[r2SCAN+rVV10] MnAs(10-10)/SrTiO3(100) interface, coincidence cell 2 (remark: this method failed a lab check: work of separation): ideal work of separation (W_sep) = 0.710 J m⁻²